Calculated properties

tin bismuth telluride SnBi₂Te₄, sheet / hybrid DFT (HSE06) / ionization energy 5.31 eV